Calculated properties

GeIrLiZr [F-43m]
functional: DFT-PBEsol
bulk elastic modulus: 162 GPa

CsNa2RbSSe [Imm2]
functional: DFT-PBEsol
bulk elastic modulus: 22 GPa